DFT results

r2SCAN-D4//ωB97X-D3(BJ) gives the gas-phase dissociative electron attachment e⁻ + AlH3(NCMe) → AlH2(NCMe) + H⁻ (NCMe: acetonitrile) (remark: not checked against measurements) a thermodynamic threshold (T = 0 K) of 2.47 eV.

DD-r2SCAN predicts that Ti at an interstitial site in beta-Si3N4 (lowest-energy configuration for each charge state) (remark: the supercell may bias an open shell's anisotropy; not checked against measurements) has a biaxial strain coefficient of the formation energy ((001) plane, tensile strain positive) in charge state +1, Fermi energy at the valence-band maximum of -94 meV/% and a strain derivative of the defect formation energy under uniaxial tension along [100], charge state +1, Fermi level at the VBM of -27 meV/%.

B2GP-PLYP-D3(BJ)//ωB97X-D3(BJ) gives the gas-phase dissociative ionization e⁻ + MoOCl(OMe) → MoO(OMe)⁺ + Cl + 2 e⁻ (remark: not checked against measurements) a thermodynamic threshold (T = 0 K) of 11.91 eV.

a collision-limit estimate on ωB97M-V//PBE0-D3(BJ) predicts that the gas-phase reaction IrCp(CO)(CNMe) → IrCp(CO) + CNMe (CNMe: methyl isocyanide) (remark: not checked against measurements; a ground state's spin is unsure) has a log₁₀ of the upper-bound high-pressure-limit rate coefficient in s⁻¹ at 200 °C of -11.4, a log₁₀ of the upper-bound high-pressure-limit rate coefficient in s⁻¹ at 300 °C of -6.2 and a log₁₀ of the upper-bound high-pressure-limit rate coefficient in s⁻¹ at 400 °C of -2.5.

ωB97M-V//ωB97X-D3(BJ) predicts that the reaction GeO(OH)2(g) + e⁻ → Ge(OH)2⁺(g) + O⁻(g) + e⁻ (remark: not checked against measurements; unsure, as CCSD(T) disagrees) has a thermodynamic threshold (T = 0 K) of 11.57 eV.

rev-vdW-DF2 gives the band of the bend of OH bonded to three Zn (the higher in wavenumber of 2 such; 4 modes per cell) at the reacting site before the step O-H* + MoO2Cl2 → O-MoO2Cl* + HCl on hydroxylated wurtzite ZnO(0001) (5.6 bridging OH/nm²) (A_cell = 1.1 nm²) (remark: not checked against measurements; the slab has an unscreened polarization field) an infrared intensity per cell for polarization perpendicular to the surface of 2.5 km/mol.

HISS predicts that a defect of charge +2 consisting of holes self-trapped as a peroxide in non-crystalline InGaZnO4 (on atoms within a few Å of an O site at the top of the valence band, originally bonded to Zn at 1.95 Å, Ga at 1.95 Å, Zn at 2.00 Å, In at 2.17 Å, Fermi level at the conduction band minimum, against the perfect film) (remark: a learned potential made the glass; not checked against measurements, and a related check on crystals missed; one site in one model) has an E_form, charge state +2 of 4.65 eV.

DFT (r2SCAN) gives an O atom (neighbours In at 2.11 Å (which has 4 O), In at 2.19 Å (6 O), In at 2.20 Å (5 O); 3.16 Å from the defect) at an O vacancy holding one H (charge -1; as H on metal; the missing O was bonded to 3 In; nearest metals In at 2.1 Å, In at 2.2 Å, In at 2.4 Å, Ga at 2.9 Å and In at 3.5 Å) in a-In–Ga–Zn–O with cation ratio In:Ga:Zn = 10:1:1 (remark: not checked against measurements; a learned potential made the glass; it may ionize in a larger cell; metals trap two of the electrons, and in HSE06 such forms are almost never as stable as charge +1; includes a lasting rearrangement of the glass; without the cell's charged background, about 0.2 eV higher per unit of positive charge; with the core hole its sign may differ) an initial-state contribution to the O 1s binding energy shift from the average over O atoms in the defect-free film of -0.28 eV and a defect-induced initial-state shift in the O 1s binding energy of the same atom of -0.71 eV.

B2GP-PLYP-D3(BJ)//ωB97X-D3(BJ) predicts that gaseous CaI2 (name: calcium diiodide) (remark: not checked against measurements; probably a little low, as the bonds to iodine come out too short) has a vertical electron affinity of 0.99 eV and an anion vertical electron detachment energy (VEDE) of 1.46 eV.

RPBE//r2SCAN+rVV10 predicts that the reaction Al* + F* + Hacac(g) → Al(acac)* + HF(g) at the added Al atom (originally bonded to 5 F) on α-AlF3(01-12) plus one AlF3 unit (A = 1.92 nm² per surface cell) (remark: not checked against measurements; a state may be metastable) has a ΔE_uptake of the ligand of 0.52 eV.

DFT (r2SCAN) predicts that C at an interstitial site in Ta [Im-3m] (most favorable position, C 6-fold coordinated by Ta) has a ħω_min of the three C normal modes (frozen host) of 68 meV, a second-lowest of the three local vibrational mode energies of C (host atoms fixed) of 68 meV and a highest vibrational mode energy ħω of C (host atoms fixed) of 102 meV.

DFT-PBEsol gives Li/Zr co-substituted wurtzite GaN with cation-site fractions of 2.08% Li and 4.17% Zr (stress-free, Ga45Zr2LiN48 SQS supercell, one configuration) (remark: the same calculation in r2SCAN+rVV10 missed its lab check) an in-plane optical dielectric constant (perpendicular to c) of 6.01 and an optical dielectric constant along the c-axis of 6.21.